[Stillinger-Weber (force field)] CdHgSTe in P3m1, -0.5% uniaxial strain along [0001]: strain energy Es = 0.153 meV/atom, σ_uniaxial (tensile > 0) = -0.329 GPa
[HSEsol] GeSc2Se2Te2, 2D slab: theoretical E_gap = 0.40 eV
[HSE06@PBE] LaAgKCsCl6 in F-43m: theoretical direct gap Eg,dir = 5.780 eV
[HSE06] Cd2RbKO3 in R-3m, under 1 GPa: theoretical E_gap = 0.56 eV